Computed values

Formula; Symmetry; Case; Theory; Result
PbCo(PO4)2; C2/m; -; r2SCAN+U; "conduction-band density-of-states effective mass 0.70 m_0; electron effective density of states (Nc) at 300 K 1.5e+19 cm⁻³; gap to the next-higher conduction band in the same spin channel 0.83 eV; hole eff. mass 32 m_0; hole density-of-states effective mass 16 m_0; effective valence band density of states (300 K) 1.5e+21 cm⁻³"
Zn11AuZr; C2/m, No. 12; -; r2SCAN; "magnitude of C_Q(Au) 112 MHz; highest zero-field quadrupole resonance frequency of the Au nuclei 61.5 MHz"
platinum diselenide/bismuth telluroiodide vdW heterojunction; -; -; r2SCAN+rVV10 with HSE06 band edges; E_c(PtSe2) - E_c(BiTeI) 1.231 eV
ZnIrRh2; P4/mmm, No. 123; -; r2SCAN; "V_zz(Ir) -6.54 ×10²¹ V/m²; electric field gradient asymmetry η at the iridium nucleus 0.00; magnitude of C_Q(Ir) 129 MHz; highest zero-field quadrupole resonance frequency of the Ir nuclei 64.6 MHz"
IrCo4; I4/m, No. 87; -; r2SCAN; "V_zz(Ir) 1.42 ×10²¹ V/m²; electric field gradient asymmetry η at the iridium nucleus 0.00"
VCu2K3Cl9; P-3m1, No. 164; -; HSE06; calculated VBM–CBM gap 0.41 eV
VMn6Ge; P4/mmm; -; r2SCAN with spin–orbit coupling; "magnetocrystalline anisotropy constant -0.026 MJ/m³; MAE -0.0027 meV per magnetic atom"
Ru3V2Ti; P4/mmm, No. 123; -; r2SCAN; site-projected magnetic moment of Ti 0.05 μ_B
C4H7NO4; P2_1, No. 4; -; r2SCAN+rVV10; "rms vibrational amplitude of O in the a direction at 298 K 0.145 angstrom; RMS atomic displacement (O, b axis, 298 K) 0.199 angstrom; root mean square atomic displacement (O, ∥ c, 298 K) 0.118 angstrom; rms vibrational amplitude of N in the a direction at 298 K 0.127 angstrom; RMS atomic displacement (N, b axis, 298 K) 0.127 angstrom; root mean square atomic displacement (N, ∥ c, 298 K) 0.107 angstrom"
MnCoP2O7; P1, No. 1; temperature: 300 K; r2SCAN+U; heat-capacity-weighted relative anharmonic linewidth (% of phonon frequency) 5.1
Ag6CaF12; P-1, No. 2; -; r2SCAN shifted to the HSE06 gap; "refractive index n for 589 nm light polarised at 24° to the c axis 1.31; refractive index at 589 nm in a direction 16° from the b axis 1.65; n(589 nm) at 20° from the a axis 1.29"
Mn2Na2Cl7; C2/m, No. 12; -; r2SCAN+U+rVV10 shifted to the HSE06 gap; coefficient of direct absorption for 589 nm light 11 per μm